compound	symmetry	theory	electron effective mass [m_e]
rhombohedral Al5GaInP7	R3m, #160	PBEsol	0.33